Simulation summary

[r²SCAN] Sc₂Au in Pnma: bulk elastic modulus = 91 GPa